compound & symmetry & system & theory & result \\
\hline
Ag3Sn2Si3P6 & I-43m & p-type transport & HSE06 with spin–orbit coupling & maximum PF/τ at 300 K 31 ×10¹⁰ W/(m K² s); maximum PF/τ at 600 K 44 ×10¹⁰ W/(m K² s); maximum PF/τ at 900 K 47 ×10¹⁰ W/(m K² s) \\
dichromium pentoxide & Pmmn & at T = 300 K & r2SCAN+U+rVV10 & intragranular κ_lat along the a axis (grain size 100 nm) 6.3 W/mK; phonon thermal conductivity in the b direction inside one 100 nm grain 5.2 W/mK; lattice thermal conductivity along the c axis within a single 100 nm grain 1.5 W/mK \\
sodium aurate & Cmcm & at T = 300 K & r2SCAN & a-axis phonon thermal conductivity κ_ph 2.0 W/mK; LTC along the b-axis 2.7 W/mK; lattice part of the thermal conductivity along c 13 W/mK \\
K2Pd3Se4 & Fddd & at T = 300 K & r2SCAN+rVV10 & 50% quantile of the κ_L-weighted phonon frequency distribution for a 100 nm grain size 44 cm-1; 90% quantile of the κ_L-weighted phonon frequency distribution for a 100 nm grain size 104 cm-1 \\